Relaxed structures from a DFT study of a Ga dangling bond (backed by three N) near the interface of SiO2 on the polar faces of GaN

They can include metastable forms and reference structures, such as a clean host or a free molecule. Learned potentials proposed many of the starting structures, and made any amorphous part.

A reaction's end (FGa79H7N75O74Si33), relaxed in r2SCAN:
269
Lattice="11.4786 0 0 -0.4415 11.4701 0 0.483 -0.349 25.1699" pbc="T T T"
N 2.311 8.895 0.427
N 8.469 7.255 0.517
N 4.611 11.162 0.59
N 9.392 4.232 0.693
N 6.261 4.933 0.733
N 3.234 5.784 0.712
N 0.125 6.528 0.711
N 5.424 8.063 0.68
N 1.905 0.511 0.843
N 1.025 3.523 0.841
N 10.726 9.615 0.819
N 7.739 10.402 0.83
N 10.33 1.237 0.897
N 7.212 1.976 0.881
N 4.126 2.777 0.955
Ga 10.267 7.788 1.25
Ga 4.085 9.399 1.206
Ga 3.739 0.936 1.334
Ga 8.026 5.481 1.262
Ga 1.889 7.111 1.254
Ga 7.21 8.601 1.323
Ga 1.044 10.14 1.314
Ga 6.775 0.164 1.369
Ga 8.991 2.481 1.424
Ga 2.778 4.05 1.433
Ga 11.133 4.789 1.356
Ga 5.011 6.253 1.363
Ga 0.58 1.758 1.488
Ga 5.897 3.239 1.512
Ga 9.47 10.939 1.484
N 1.915 7.105 3.236
N 10.269 7.836 3.238
N 4.11 9.375 3.209
N 6.772 0.18 3.33
N 3.703 0.951 3.316
N 11.164 4.782 3.314
N 8.078 5.554 3.25
N 5.005 6.314 3.306
N 7.207 8.595 3.272
N 1.042 10.128 3.276
N 0.604 1.741 3.408
N 8.971 2.498 3.376
N 5.893 3.251 3.425
N 2.787 4.039 3.367
N 9.436 10.905 3.408
Ga 1.935 0.441 3.945
Ga 3.233 5.838 3.941
Ga 0.139 6.584 3.893
Ga 8.525 7.32 3.929
Ga 5.433 8.108 3.914
Ga 2.369 8.869 3.92
Ga 10.76 9.6 3.938
Ga 4.566 11.137 3.945
Ga 10.308 1.233 4.007
Ga 7.213 1.959 3.999
Ga 4.11 2.74 3.986
Ga 1.018 3.537 3.99
Ga 9.393 4.299 3.958
Ga 6.336 5.057 3.973
Ga 7.653 10.374 3.959
N 1.927 0.454 5.899
N 7.206 1.979 5.937
N 4.117 2.761 5.935
N 1.023 3.532 5.925
N 9.396 4.308 5.91
N 6.333 5.067 5.921
N 3.251 5.841 5.891
N 0.153 6.591 5.864
N 8.53 7.34 5.892
N 5.453 8.113 5.887
N 2.379 8.881 5.884
N 10.772 9.626 5.893
N 7.657 10.386 5.911
N 4.574 11.15 5.912
N 10.313 1.234 5.951
Ga 3.688 0.963 6.529
Ga 0.618 1.736 6.545
Ga 8.97 2.515 6.537
Ga 2.79 4.063 6.524
Ga 11.17 4.811 6.523
Ga 1.918 7.101 6.522
Ga 10.296 7.853 6.527
Ga 1.053 10.147 6.535
Ga 9.432 10.896 6.522
Ga 6.785 0.194 6.559
Ga 5.897 3.282 6.552
Ga 8.082 5.575 6.593
Ga 5.014 6.336 6.564
Ga 7.215 8.611 6.563
Ga 4.14 9.371 6.562
N 6.8 0.208 8.515
N 3.693 0.982 8.482
N 0.641 1.738 8.513
N 8.961 2.514 8.468
N 5.9 3.299 8.502
N 2.779 4.087 8.457
N 11.168 4.806 8.465
N 5.027 6.337 8.529
N 1.927 7.11 8.471
N 10.29 7.876 8.474
N 7.225 8.623 8.528
N 4.157 9.377 8.541
N 1.075 10.169 8.503
N 9.447 10.905 8.464
N 8.074 5.577 8.558
Ga 10.299 1.242 9.033
Ga 4.103 2.807 9.046
Ga 7.208 2.01 9.145
Ga 1.032 3.562 9.104
Ga 9.41 4.279 9.138
Ga 0.144 6.598 9.073
Ga 2.367 8.871 9.133
Ga 10.781 9.65 9.116
Ga 4.585 11.2 9.107
Ga 1.966 0.465 9.16
Ga 3.254 5.842 9.161
Ga 8.546 7.358 9.202
Ga 5.493 8.088 9.204
Ga 7.701 10.405 9.165
Ga 6.312 5.058 9.25
N 10.312 1.265 10.941
N 4.052 2.851 10.927
N 0.137 6.606 10.973
N 7.178 2.012 11.102
N 1 3.548 11.076
N 9.399 4.242 11.063
N 3.255 5.854 11.084
N 2.399 8.893 11.12
N 10.849 9.666 11.052
N 7.765 10.43 11.11
N 4.571 11.227 11.073
N 8.547 7.359 11.171
N 5.5 8.108 11.225
N 2.003 0.495 11.286
N 6.277 5.042 11.278
Ga 0.566 1.744 11.469
Ga 4.18 9.425 11.473
Ga 11.146 4.847 11.646
Ga 6.835 0.216 11.722
Ga 3.825 1.141 11.731
Ga 8.973 2.468 11.735
Ga 5.781 3.199 11.719
Ga 1.885 7.066 11.701
Ga 10.35 7.878 11.676
Ga 9.559 10.961 11.683
Ga 2.771 4.085 11.767
Ga 8.108 5.532 11.778
Ga 1.086 10.142 11.805
Ga 7.29 8.675 11.89
Ga 4.936 6.33 11.981
O 4.889 2.059 13.178
O 10.763 -0.032 13.303
H 2.739 3.985 13.286
O 8.942 1.87 13.45
O 11.116 5.238 13.419
F 10.567 8.282 13.422
O 6.082 11.247 13.422
O 8.431 5.307 13.524
O 1.685 7.013 13.473
H 0.994 6.37 13.703
O 7.308 8.921 13.69
O 1.28 9.656 13.73
O 4.751 6.321 13.804
H 0.458 9.091 13.834
Si 9.745 0.756 14.316
Si 9.804 5.278 14.356
Si 6.931 10.313 14.429
Si 4.918 2.402 14.793
O 6.084 3.542 14.899
O 3.347 10.668 14.906
O 8.269 11.118 14.918
Si 2.358 9.388 15.032
O 3.323 8.12 15.093
Si 3.921 6.601 15.166
O 3.449 2.897 15.253
O 9.855 3.954 15.269
O 2.775 5.449 15.424
O 9.823 6.546 15.385
O 10.62 1.461 15.491
O 5.319 1.144 15.715
O 5.891 10.139 15.681
O 0.892 3.44 15.755
Si 2.425 3.954 15.947
Si 4.576 11.042 15.945
Si 10.84 2.969 16.059
O 7.466 5.629 16.06
Si 6.816 4.136 16.229
O 1.418 9.428 16.309
Si 8.635 6.719 16.455
O 4.831 6.635 16.556
O 8.229 8.297 16.613
O 7.841 3.043 16.825
O 10.422 9.8 16.881
O 5.632 4.291 17.331
O 4.036 10.768 17.444
O 2.644 3.934 17.528
Si 0.404 9.523 17.545
Si 8.942 9.479 17.476
O 10.335 3.011 17.622
O 7.97 10.758 17.697
Si 5.282 5.781 17.879
O 9.151 6.297 17.934
Si 8.782 2.969 18.152
O 0.464 8.124 18.369
O 0.86 10.755 18.509
O 6.614 6.259 18.725
O 8.485 1.6 18.941
Si 2.712 4.75 18.903
O 4.054 5.667 18.926
Si 4.732 -0.241 18.982
Si 7.886 0.107 19.013
O 9.303 9.022 18.998
O 6.293 0.116 19.107
O 1.428 5.719 19.091
Si 8.148 5.798 19.106
O 8.359 4.185 19.156
O 3.904 1.127 19.255
Si 0.969 7.183 19.592
O 2.75 3.574 19.992
O 3.858 10.007 19.974
Si 1.088 -0.244 20.059
Si 3.049 2.027 20.308
O 2.269 7.878 20.259
Si 9.353 9.958 20.329
O 1.603 1.258 20.374
O 7.998 10.831 20.352
O 10.556 11.041 20.385
O 8.605 6.466 20.505
O 11.241 6.968 20.672
Si 2.765 9.268 20.925
O 1.476 10.241 21.031
Si 9.781 7.241 21.306
O 9.519 8.833 21.459
O 3.944 2.168 21.645
O 5.355 0.046 22.316
O 3.22 8.913 22.449
Si 4.845 1.489 22.783
O 9.683 6.72 22.863
O 5.744 8.987 23.389
O 6.065 2.261 23.532
O 4.921 4.484 23.508
O 11.094 4.589 23.536
O 1.095 7.693 23.526
O 9.786 2.248 23.618
O 8.374 4.424 23.622
O 2.336 5.094 23.554
O 1.143 1.23 23.725
O 6.994 6.592 23.657
O 7.808 -0.217 23.787
O 4.302 6.936 23.793
Si 2.281 8.732 23.777
O 8.349 8.667 23.812
Ga 5.622 10.727 23.762
O 9.936 10.683 23.805
O 3.725 1.067 23.949
Ga 6.614 4.027 23.948
Ga 0.759 5.931 23.917
Si 8.546 7.083 23.95
O 1.668 10.244 23.86
Si 9.805 3.79 24.037
Ga 10.878 0.924 24.091
Si 3.788 5.416 24.084
Si 5.754 7.591 24.079
Si 8.469 10.202 24.227
Si 2.333 0.32 24.254
H 7.67 1.595 25.024
H 1.518 3.127 24.987
H 11.154 9.382 24.972
H 4.68 2.456 25.108

A reaction's end (FGa79H7N75O74Si33), relaxed in r2SCAN:
269
Lattice="11.4786 0 0 -0.4415 11.4701 0 0.483 -0.349 25.1699" pbc="T T T"
N 2.307 8.893 0.43
N 8.468 7.25 0.51
N 4.608 11.158 0.594
N 9.39 4.228 0.697
N 6.259 4.929 0.736
N 3.232 5.781 0.715
N 0.124 6.524 0.717
N 5.421 8.059 0.682
N 1.902 0.507 0.847
N 1.022 3.518 0.846
N 10.722 9.611 0.823
N 7.736 10.397 0.83
N 10.327 1.233 0.901
N 7.21 1.971 0.885
N 4.123 2.773 0.958
Ga 4.082 9.395 1.21
Ga 3.736 0.932 1.338
Ga 8.024 5.478 1.264
Ga 1.888 7.108 1.26
Ga 10.264 7.783 1.252
Ga 7.209 8.595 1.323
Ga 1.041 10.137 1.32
Ga 6.773 0.159 1.373
Ga 8.989 2.477 1.43
Ga 2.775 4.045 1.437
Ga 11.131 4.785 1.362
Ga 5.009 6.25 1.367
Ga 0.576 1.753 1.493
Ga 5.895 3.235 1.515
Ga 9.466 10.935 1.488
N 1.912 7.1 3.241
N 10.266 7.83 3.241
N 4.107 9.37 3.213
N 6.771 0.174 3.334
N 3.7 0.945 3.32
N 11.161 4.778 3.32
N 8.076 5.55 3.253
N 5.002 6.309 3.31
N 7.206 8.589 3.274
N 1.039 10.123 3.28
N 0.601 1.735 3.413
N 8.969 2.493 3.382
N 5.89 3.245 3.428
N 2.784 4.034 3.37
N 9.433 10.899 3.411
Ga 3.231 5.832 3.946
Ga 0.136 6.58 3.9
Ga 8.523 7.315 3.935
Ga 5.431 8.103 3.917
Ga 2.366 8.864 3.926
Ga 10.757 9.594 3.944
Ga 4.564 11.132 3.949
Ga 1.933 0.435 3.95
Ga 10.306 1.226 4.013
Ga 7.21 1.953 4.003
Ga 4.107 2.734 3.99
Ga 1.015 3.531 3.996
Ga 9.39 4.294 3.963
Ga 6.334 5.051 3.976
Ga 7.651 10.368 3.965
N 1.924 0.447 5.903
N 7.202 1.972 5.94
N 4.113 2.753 5.938
N 1.019 3.526 5.93
N 9.393 4.303 5.917
N 6.33 5.061 5.925
N 3.247 5.834 5.896
N 0.148 6.586 5.871
N 8.528 7.335 5.899
N 5.452 8.107 5.891
N 2.376 8.875 5.89
N 10.768 9.618 5.898
N 7.656 10.379 5.92
N 4.572 11.145 5.915
N 10.31 1.226 5.957
Ga 3.683 0.955 6.536
Ga 8.966 2.508 6.539
Ga 2.786 4.055 6.529
Ga 11.168 4.805 6.53
Ga 1.914 7.094 6.527
Ga 10.293 7.848 6.539
Ga 1.048 10.142 6.543
Ga 9.432 10.887 6.534
Ga 6.782 0.187 6.566
Ga 0.616 1.729 6.552
Ga 5.893 3.275 6.555
Ga 8.078 5.57 6.597
Ga 5.01 6.331 6.566
Ga 7.213 8.604 6.572
Ga 4.138 9.366 6.563
N 6.798 0.2 8.522
N 3.688 0.971 8.488
N 0.638 1.73 8.517
N 8.956 2.506 8.469
N 5.895 3.29 8.505
N 2.776 4.077 8.462
N 11.167 4.801 8.473
N 5.022 6.331 8.532
N 1.922 7.101 8.476
N 10.285 7.871 8.492
N 7.224 8.615 8.54
N 4.157 9.371 8.539
N 1.067 10.163 8.508
N 9.449 10.895 8.478
N 8.069 5.574 8.563
Ga 10.297 1.237 9.036
Ga 7.204 2.003 9.15
Ga 4.098 2.796 9.052
Ga 1.028 3.551 9.112
Ga 9.405 4.272 9.134
Ga 0.14 6.593 9.082
Ga 2.365 8.869 9.127
Ga 10.783 9.643 9.146
Ga 4.581 11.192 9.114
Ga 1.961 0.455 9.179
Ga 6.304 5.048 9.249
Ga 3.251 5.83 9.16
Ga 8.543 7.349 9.218
Ga 5.488 8.084 9.21
Ga 7.701 10.399 9.174
N 10.304 1.261 10.941
N 4.046 2.839 10.932
N 0.136 6.608 10.993
N 7.174 2.006 11.108
N 0.994 3.536 11.084
N 9.394 4.239 11.052
N 3.251 5.84 11.088
N 2.398 8.883 11.095
N 10.853 9.651 11.092
N 7.765 10.423 11.12
N 4.566 11.216 11.082
N 8.546 7.346 11.204
N 5.499 8.104 11.233
N 1.996 0.485 11.281
N 6.264 5.031 11.271
Ga 0.559 1.728 11.487
Ga 4.167 9.414 11.482
Ga 1.897 7.072 11.649
Ga 6.828 0.208 11.721
Ga 3.812 1.128 11.74
Ga 8.97 2.47 11.734
Ga 5.771 3.187 11.726
Ga 11.145 4.838 11.65
Ga 10.347 7.872 11.692
Ga 9.561 10.962 11.693
Ga 2.764 4.071 11.776
Ga 8.092 5.505 11.772
Ga 7.281 8.676 11.901
Ga 1.106 10.131 11.883
Ga 4.935 6.324 11.981
O 4.874 2.048 13.188
O 10.773 0.018 13.302
H 2.741 3.978 13.293
O 11.025 5.194 13.408
F 1.663 6.918 13.386
O 6.101 11.261 13.43
O 8.96 1.927 13.469
O 8.344 5.188 13.525
O 10.47 8.351 13.548
O 7.329 8.931 13.704
O 1.332 9.643 13.653
O 4.75 6.327 13.801
H 11.331 8.797 13.783
Si 9.751 0.794 14.32
Si 9.731 5.206 14.33
H 10.192 7.738 14.29
Si 6.945 10.33 14.438
Si 4.898 2.391 14.803
O 6.06 3.538 14.907
Si 2.318 9.424 14.93
O 3.382 10.662 14.903
O 8.289 11.137 14.912
O 3.236 8.101 15.004
Si 3.899 6.625 15.15
O 3.428 2.893 15.259
O 9.71 6.603 15.257
O 9.833 4.016 15.388
O 2.771 5.456 15.397
O 10.61 1.497 15.508
O 5.315 1.147 15.735
O 5.916 10.155 15.697
O 0.881 3.462 15.785
Si 2.42 3.973 15.943
O 7.427 5.648 16.031
Si 4.579 11.036 15.953
Si 10.838 2.989 16.107
Si 6.785 4.147 16.228
O 1.428 9.469 16.265
Si 8.574 6.748 16.424
O 4.803 6.685 16.547
O 8.222 8.332 16.598
O 7.818 3.073 16.845
O 10.432 9.792 16.858
O 5.605 4.332 17.326
O 2.658 3.97 17.522
Si 0.432 9.538 17.507
Si 8.954 9.505 17.474
O 4.043 10.759 17.453
O 10.325 3.004 17.666
O 7.999 10.795 17.699
Si 5.266 5.828 17.864
O 9.144 6.301 17.872
Si 8.763 2.991 18.17
O 0.486 8.136 18.336
O 0.865 10.766 18.492
O 6.617 6.307 18.684
Si 2.722 4.775 18.902
O 4.054 5.711 18.928
Si 4.737 -0.24 18.984
Si 7.89 0.124 19.02
O 8.455 1.631 18.966
O 9.311 9.038 18.991
O 6.3 0.11 19.11
O 1.43 5.731 19.093
Si 8.145 5.834 19.074
O 8.348 4.223 19.158
O 3.919 1.136 19.255
Si 0.973 7.204 19.575
Si 1.097 -0.226 20.039
O 2.778 3.592 19.984
O 3.866 10.016 19.985
O 1.608 1.28 20.347
Si 3.059 2.04 20.299
O 2.264 7.899 20.255
Si 9.364 9.977 20.323
O 8.008 10.845 20.353
O 10.564 11.063 20.367
O 8.607 6.518 20.459
O 11.238 6.994 20.648
Si 2.764 9.284 20.927
O 1.481 10.267 21.024
Si 9.782 7.265 21.289
O 9.532 8.858 21.456
O 3.938 2.169 21.648
O 5.355 0.048 22.319
O 3.212 8.92 22.451
Si 4.84 1.489 22.785
O 9.666 6.721 22.835
O 5.739 8.986 23.393
O 6.057 2.264 23.537
O 4.922 4.491 23.505
O 11.085 4.597 23.539
O 1.093 7.688 23.527
O 9.786 2.249 23.619
O 8.372 4.426 23.627
O 2.334 5.086 23.558
O 1.139 1.229 23.729
O 6.987 6.592 23.655
O 7.806 -0.22 23.789
O 4.293 6.938 23.796
Si 2.276 8.73 23.78
O 8.349 8.665 23.807
Ga 5.619 10.727 23.765
O 9.934 10.682 23.809
Ga 0.761 5.927 23.924
Si 8.541 7.079 23.94
O 1.657 10.241 23.864
O 3.721 1.06 23.951
Si 9.803 3.79 24.041
Ga 6.611 4.027 23.952
Ga 10.874 0.922 24.096
Si 3.786 5.415 24.087
Si 5.748 7.59 24.081
Si 8.467 10.199 24.228
Si 2.328 0.316 24.257
H 7.671 1.59 25.029
H 1.514 3.121 24.992
H 11.152 9.38 24.976
H 4.678 2.451 25.111

A reaction's end (FGa79H7N75O74Si33), relaxed in r2SCAN:
269
Lattice="11.4786 0 0 -0.4415 11.4701 0 0.483 -0.349 25.1699" pbc="T T T"
N 2.278 8.873 0.427
N 8.443 7.231 0.497
N 4.577 11.132 0.586
N 9.358 4.208 0.688
N 6.23 4.908 0.733
N 3.203 5.759 0.704
N 0.096 6.504 0.705
N 5.394 8.034 0.673
N 1.865 0.483 0.842
N 0.989 3.496 0.838
N 10.69 9.588 0.814
N 7.704 10.371 0.815
N 10.293 1.214 0.895
N 7.175 1.949 0.881
N 4.088 2.752 0.954
Ga 10.234 7.761 1.245
Ga 4.053 9.37 1.206
Ga 3.701 0.909 1.329
Ga 7.994 5.46 1.258
Ga 1.858 7.084 1.256
Ga 7.179 8.571 1.315
Ga 1.006 10.114 1.317
Ga 6.741 0.134 1.365
Ga 8.953 2.457 1.423
Ga 2.741 4.024 1.431
Ga 11.099 4.764 1.353
Ga 4.977 6.227 1.363
Ga 0.543 1.732 1.489
Ga 5.86 3.212 1.513
Ga 9.432 10.912 1.478
N 8.034 5.526 3.246
N 1.872 7.072 3.236
N 10.226 7.803 3.231
N 4.066 9.342 3.207
N 6.729 0.147 3.325
N 3.659 0.919 3.311
N 11.121 4.753 3.308
N 4.96 6.283 3.304
N 7.165 8.563 3.266
N 0.999 10.095 3.274
N 0.56 1.709 3.406
N 8.925 2.468 3.373
N 5.846 3.221 3.425
N 2.743 4.008 3.362
N 9.391 10.872 3.4
Ga 1.893 0.408 3.944
Ga 3.189 5.802 3.946
Ga 0.094 6.552 3.895
Ga 8.482 7.291 3.928
Ga 5.389 8.076 3.913
Ga 2.325 8.837 3.923
Ga 10.715 9.568 3.935
Ga 4.521 11.106 3.944
Ga 10.262 1.2 4.003
Ga 7.165 1.927 3.995
Ga 4.062 2.707 3.989
Ga 0.974 3.506 3.988
Ga 9.35 4.271 3.954
Ga 6.29 5.026 3.973
Ga 7.608 10.343 3.957
N 1.878 0.414 5.892
N 10.258 1.195 5.943
N 7.146 1.942 5.931
N 4.058 2.722 5.938
N 0.971 3.497 5.919
N 9.346 4.278 5.904
N 6.276 5.033 5.92
N 3.198 5.798 5.894
N 0.097 6.554 5.865
N 8.478 7.309 5.891
N 5.399 8.075 5.886
N 2.326 8.843 5.885
N 10.719 9.586 5.886
N 7.602 10.351 5.91
N 4.521 11.115 5.909
Ga 3.632 0.923 6.542
Ga 0.568 1.698 6.536
Ga 8.912 2.482 6.518
Ga 2.731 4.022 6.542
Ga 11.123 4.77 6.528
Ga 1.864 7.059 6.521
Ga 10.244 7.819 6.533
Ga 0.997 10.113 6.539
Ga 9.382 10.854 6.518
Ga 6.728 0.158 6.561
Ga 5.836 3.246 6.551
Ga 8.026 5.542 6.583
Ga 4.955 6.301 6.571
Ga 7.159 8.577 6.563
Ga 4.087 9.337 6.561
N 8.892 2.485 8.441
N 6.736 0.169 8.522
N 3.631 0.934 8.493
N 0.579 1.688 8.484
N 5.829 3.26 8.501
N 2.708 4.035 8.478
N 11.119 4.755 8.473
N 8.007 5.546 8.545
N 4.956 6.3 8.54
N 1.863 7.058 8.463
N 10.23 7.838 8.488
N 7.159 8.589 8.529
N 4.097 9.341 8.535
N 1.008 10.13 8.499
N 9.393 10.856 8.46
Ga 10.24 1.211 8.99
Ga 7.147 1.978 9.132
Ga 4.036 2.757 9.061
Ga 0.962 3.477 9.141
Ga 9.347 4.248 9.107
Ga 0.086 6.553 9.073
Ga 2.301 8.825 9.113
Ga 10.732 9.613 9.139
Ga 4.52 11.154 9.125
Ga 1.89 0.428 9.194
Ga 6.246 5.016 9.241
Ga 3.18 5.793 9.178
Ga 8.477 7.322 9.195
Ga 5.424 8.057 9.211
Ga 7.646 10.371 9.158
N 10.205 1.238 10.869
N 3.985 2.795 10.948
N 9.331 4.228 11.03
N 0.065 6.56 10.982
N 7.115 1.986 11.088
N 0.909 3.431 11.116
N 3.171 5.793 11.111
N 2.323 8.818 11.055
N 10.796 9.626 11.111
N 7.715 10.399 11.111
N 4.51 11.169 11.117
N 1.924 0.445 11.238
N 8.468 7.324 11.171
N 5.433 8.08 11.236
N 6.213 4.996 11.267
Ga 4.066 9.364 11.496
Ga 0.429 1.602 11.647
Ga 11.095 4.78 11.6
Ga 9.52 10.963 11.635
Ga 6.773 0.188 11.699
Ga 3.728 1.079 11.73
Ga 8.909 2.454 11.672
Ga 5.712 3.154 11.732
Ga 8.036 5.492 11.744
Ga 1.817 7.042 11.713
Ga 10.278 7.838 11.657
Ga 2.68 4.01 11.782
Ga 7.222 8.656 11.891
Ga 1.077 10.087 11.885
Ga 4.878 6.288 11.961
O 10.991 0.335 13.141
O 4.885 2.078 13.212
H 2.644 3.932 13.307
O 11.082 5.137 13.397
O 6.679 -0.026 13.463
O 9.076 2.099 13.457
O 8.391 5.245 13.508
O 1.521 7.13 13.475
F 10.195 8.222 13.467
O 1.701 9.911 13.568
O 7.291 8.997 13.684
H 1.034 6.347 13.761
O 4.798 6.282 13.789
Si 9.896 0.945 14.239
Si 9.77 5.187 14.287
Si 7.07 10.438 14.397
H 9.959 7.478 14.537
O 8.531 11.153 14.708
Si 4.971 2.444 14.817
O 6.149 3.588 14.902
Si 2.487 9.508 14.903
O 3.422 8.184 14.958
O 3.571 10.724 15.017
Si 3.979 6.677 15.128
O 9.779 6.675 15.211
O 3.516 2.984 15.28
O 2.806 5.55 15.409
O 10.695 1.605 15.486
O 9.902 4.14 15.47
O 6.149 10.333 15.741
O 5.412 1.255 15.809
O 0.957 3.56 15.804
Si 2.505 4.055 15.955
O 7.53 5.688 16.011
Si 4.76 11.127 16.026
Si 10.926 3.076 16.132
Si 6.871 4.18 16.226
O 1.532 9.471 16.205
Si 8.622 6.809 16.443
O 4.897 6.715 16.522
O 8.329 8.396 16.583
O 7.912 3.115 16.851
O 10.545 9.833 16.871
O 5.71 4.382 17.337
O 2.754 4.046 17.53
Si 0.566 9.555 17.467
Si 9.072 9.559 17.486
O 4.25 10.791 17.523
O 10.418 3.057 17.685
O 8.136 10.863 17.717
Si 5.358 5.884 17.851
O 9.246 6.342 17.851
Si 8.853 3.042 18.182
O 0.584 8.157 18.316
O 1.023 10.776 18.454
O 6.723 6.38 18.643
Si 2.834 4.835 18.916
O 4.16 5.782 18.929
O 8.569 1.688 18.992
O 9.389 9.05 18.995
Si 4.887 -0.216 19.058
Si 8.025 0.175 19.056
O 1.537 5.777 19.126
Si 8.236 5.889 19.065
O 6.441 0.163 19.2
O 8.433 4.282 19.154
O 4.043 1.147 19.313
Si 1.055 7.25 19.582
Si 1.224 -0.176 19.983
O 2.926 3.642 19.979
O 4.014 10.015 20.029
O 1.669 1.359 20.246
Si 3.14 2.079 20.295
O 2.321 7.976 20.27
Si 9.491 9.996 20.325
O 10.699 11.065 20.31
O 8.683 6.578 20.444
O 8.154 10.89 20.378
O 11.309 7.013 20.641
Si 2.862 9.34 20.954
O 1.635 10.394 21.015
Si 9.861 7.292 21.302
O 9.654 8.889 21.469
O 3.931 2.184 21.695
O 5.346 0.041 22.319
O 3.233 8.947 22.491
Si 4.826 1.471 22.812
O 9.686 6.721 22.833
O 5.745 8.963 23.382
O 4.907 4.472 23.497
O 11.066 4.576 23.532
O 2.318 5.062 23.543
O 1.098 7.659 23.498
O 6.039 2.24 23.574
O 9.76 2.235 23.605
O 8.351 4.416 23.612
O 6.981 6.577 23.64
O 1.115 1.213 23.719
O 7.78 -0.237 23.78
O 4.279 6.915 23.783
Si 2.258 8.717 23.785
O 8.349 8.65 23.775
Ga 5.595 10.698 23.765
O 9.908 10.674 23.8
Ga 0.747 5.904 23.917
Si 8.535 7.065 23.924
O 1.602 10.214 23.863
O 3.698 1.015 23.957
Si 9.778 3.774 24.033
Ga 6.594 4.012 23.957
Ga 10.848 0.912 24.093
Si 3.767 5.394 24.077
Si 5.735 7.566 24.072
Si 8.443 10.182 24.214
Si 2.293 0.289 24.253
H 7.628 1.57 25.025
H 1.482 3.095 24.984
H 11.122 9.36 24.967
H 4.651 2.436 25.11
